First-principles data

crystal; space group; system; theory; remark; result
amorphous WO3 with 4.1 OH per nm² (a model of tungsten's native oxide) versus amorphous HfO2 with 6.7 OH per nm²; -; initial uptake of tetrakis(dimethylamido)hafnium with no inhibitor, precursor at 10 Pa; transition-state theory on optB88-vdW//r2SCAN+rVV10 (no better than guessing on published processes); "r2SCAN+rVV10 missed its lab check on sticking probabilities; first steps on ideal surfaces, not a film's selectivity; one patch of a glass that a learned potential made; this approach missed its lab check on selectivity; uptake on oxidised W may be too high"; "lg of the uptake rate on surface-oxidised W relative to that on HfO₂, at 150 °C 0.0; lg of the uptake rate on surface-oxidised W relative to that on HfO₂, at 250 °C 0.0; lg of the uptake rate on surface-oxidised W relative to that on HfO₂, at 350 °C 0.0"
amorphous SiO₂ with 4.1 OH/nm²; -; "reaction C6H15OSi* + H* → C6H16OSi at a full inhibitor layer of (tert-butyl)(dimethylamino)dimethylsilane (bound by SiMe2(tBu)(NMe2) + H* → SiC6H15* + C2H7N; 2.1 per nm²), 1.45 nm² supercell"; transition-state theory on ωB97M-V//r2SCAN+rVV10; "r2SCAN+rVV10 missed its lab check on layers' densities and losses; one patch of a glass that a learned potential made; the adsorbed product is no minimum; the loss may only thin the layer; the products lie above the transition state; the slab has a lower form"; "log10 of the net turnover frequency in s⁻¹ at 150 °C, neglecting competing reactions -9.1; log10 of the net turnover frequency in s⁻¹ at 250 °C, neglecting competing reactions -3.5; log10 of the net turnover frequency in s⁻¹ at 350 °C, neglecting competing reactions 0.2; log10 of the net turnover frequency in s⁻¹ at 450 °C, neglecting competing reactions 2.8"
one Ta atom on free-standing monolayer h-BN with a single B vacancy; -; -; r2SCAN+rVV10; "not checked against measurements; assumes that the spin changes freely; leaving the opening costs more"; through-sheet diffusion barrier from where the atom lands 1.22 eV
β-silicon nitride; -; interstitial Ag atom (Agᵢ), spin magnetic moments of 1 and 0 μB in charge states -2 and -3, respectively; DD-r2SCAN; "one charge is never the lowest (negative U); such values missed their lab check"; spectral width of the emission at T = 0 K (h⁺ capture, initial q = -3) 0.59 eV
tetragonal BaTiO3; P4mm; interstitial H; DD-RSH-CAM; "the perfect host is probably unstable at 0 K; a lower state may be missing; this method missed its lab check"; "highest stable charge q 1 e; lowest charge state that is stable 0.00 e"
amorphous InGaZnO4 with 6.9 OH per nm²; -; Si atom (bonded to 3 C, and to O of the surface) of intact adsorbed SiMe3Cl, coverage 0.86 per nm²; r2SCAN+rVV10; "one small patch, and a learned potential made the glass; the surface is metastable, as it has a lower form; partly dissociated, with a bond stretched by over 18%; at best metastable, as a reacted form is lower"; "silicon–carbon bond length 1.87 angstrom; distance from adsorbate Si to the bonded surface O atom 1.86 angstrom; height above the topmost non-hydrogen atom of the adsorbate-free surface 0.7 angstrom"
GaN; P63mc; wurtzite structure, in shear on (10-10) along [-12-10], other stresses relaxed; r²SCAN; -; "bond distance r_Ga–N (bond with the largest elongation, shear strain 0%) 1.949 angstrom; bond distance r_Ga–N (bond with the largest elongation, shear strain 1.4%) 1.951 angstrom; bond distance r_Ga–N (bond with the largest elongation, shear strain 3.5%) 1.955 angstrom; bond distance r_Ga–N (bond with the largest elongation, shear strain 7%) 1.963 angstrom; bond distance r_Ga–N (bond with the largest elongation, shear strain 10.5%) 1.971 angstrom; bond distance r_Ga–N (bond with the largest elongation, shear strain 14%) 1.979 angstrom"
the gas-phase abstraction Ru(dmpd)2 + H → Ru(CH3C(CH2)CHC(CH2)CH2)(dmpd) + H2; -; dmpd: 2,4-dimethylpentadienyl; ωB97X-D3(BJ); -; "length of the reacting C–H bond in the first reactant 1.10 angstrom; MBO of the reacting C–H bond in reactant 1 0.95; Ru Hirshfeld charge (first reactant) 0.38 e; Hirshfeld charge of the reaction-site C atom in the first reactant -0.11 e"
disilicon dinitride oxide (Si₂N₂O); #36; interstitial H atom (Hᵢ), charge -1, C1 symmetry, local vibrational mode: the 2nd highest of 2, a bend or wag of H across its bond to Si; RPBE at r2SCAN's lattice; may lie within the host's longitudinal optical band; harmonic vibrational frequency 1249 1/cm
perovskite SrTiO3 with 1 Ba for Sr in 4 formula units; -; (111) film at 0% biaxial strain, space group Pm, pseudocubic axes a ≤ b ≤ c; r2SCAN+rVV10; "not checked against measurements; for one orientation of the dopants; from finite fields, so perhaps 2-3% low"; "high-frequency dielectric constant along a 5.53; ion-clamped dielectric constant along b 5.50; optical dielectric constant along the c axis 5.50"
rock-salt TiC; Fm-3m; -; RPBE//rev-vdW-DF2; not checked against measurements; ΔHf(298 K), harmonic approximation -0.824 eV/atom
polar Pca2_1 Hf₀.₅Zr₀.₅O₂(001) slab between the O faces of two IrO₂(100) electrodes shorted together; -; 8 cation planes thick, ordered alloy, rutile IrO2 strained to fit the film, abrupt single-domain model, polarization counted from cubic fluorite, polarized from bottom to top, with one O moved from the film's outermost layer into the electrode at the bottom interface, one per 79 Å², neutral cell, planes counted from the interface that the polarization points away from; r2SCAN+rVV10; "not checked against measurements; the defect is spread over several sites; the film became distorted at an interface"; "DOS at the Fermi level in cation layer 1 0.054 per eV per cation; DOS at the Fermi level in cation layer 2 0.0020 per eV per cation; DOS at the Fermi level in cation layer 3 0.00020 per eV per cation; DOS at the Fermi level in cation layer 4 1.5e-05 per eV per cation; DOS at the Fermi level in cation layer 5 1.4e-05 per eV per cation; DOS at the Fermi level in cation layer 6 0.00016 per eV per cation"
C dangling bond back-bonded to three Si atoms near the SiO₂/4H-SiC(112̄0) interface; -; 0.8 Å into the 4H-SiC from interface 1, total charge 0, reaction: C• + H2 → C-H + H; HSE06 + transition-state theory with a kT/h prefactor; "one path at one site in one model; this method missed its lab check"; "base-10 logarithm of the zero-point-corrected forward rate in s⁻¹ at 125 °C 10.2; base-10 logarithm of the zero-point-corrected forward rate in s⁻¹ at 400 °C 11.5; base-10 logarithm of the reverse rate constant (s⁻¹) including zero-point energy at 125 °C 7.8; base-10 logarithm of the reverse rate constant (s⁻¹) including zero-point energy at 400 °C 10.1"
the gas-phase dissociative ionization e⁻ + Sr(O2CH) → Sr + O2CH⁺ (rearranged) + 2 e⁻; -; -; r2SCAN-D4//ωB97X-D3(BJ); not checked against measurements; Eth (thermochemical, 0 K) 12.59 eV
gas-phase dissociative electron attachment e⁻ + Si(CH2Ph)(OMe)3 → Si(CH2Ph)(OMe)2⁻ + OCH3; -; -; ωB97M-V//ωB97X-D3(BJ); not checked against measurements; Eth (thermochemical, 0 K) 3.74 eV
an O vacancy near the interface of monoclinic HfO2(001) on amorphous SiO2; -; 2.0 Å into the amorphous SiO2 from interface 1, at a site bonded to 2 Si; HISS; "one site in one model; a metastable level in HSE06; a nearby site is lower; a lower state of another sort isn't counted; the same calculation in HSE06 missed its lab check"; trap energy above the monoclinic HfO₂ valence band, +1/0 transition 4.87 eV